DFT results

Task: estimate the r2SCAN-D4//PBE0-D3(BJ) result for the gas-phase reaction ZnMe(Me-amd) → Zn(Me-amd) + Me (Me-amd: N,N'-dimethylacetamidinato) (remark: the same calculation in ωB97M-V missed its lab check).
Answer: bond dissociation enthalpy at 298 K 286.2 kJ/mol